Simulation summary

When Cs2TaCl4F2 (C2/m, no. 12) is calculated with r2SCAN+rVV10, the size of the spin moment per tantalum atom with spin-orbit interaction included is 0.33 Bohr magnetons.